First-principles data

r²SCAN ΔSCF gives an In atom (neighbours O at 2.07, 2.10, 2.34 and 2.52 Å; H at 1.80 Å; nearest metal In at 3.25 Å; 1.8 Å from the defect) at an O vacancy holding two H (charge 0; as two H on metals; the missing O was bonded to 2 In and 1 Zn; nearest metals Zn at 2.0 Å, In at 2.2 Å, In at 2.5 Å, Zn at 2.7 Å and In at 3.5 Å) in amorphous In-Zn-O with In:Zn = 5:1 (remark: not checked against measurements; a learned potential made the glass; includes a lasting rearrangement of the glass) a ΔBE(In 3d) relative to the In mean in the defect-free film of 0.12 eV.
r2SCAN meta-GGA predicts that Sb at the Al position (Sb_Al) in rhombohedral perovskite LaAlO3 (net magnetization 0 μB (q = +2), 1 μB (q = +1)) (remark: one charge is never the lowest (negative U); this method missed its lab check) has a (+1/+2) defect level above the top of the valence band of 4.16 eV and a (+1/+2) defect level below the bottom of the conduction band of 0.23 eV.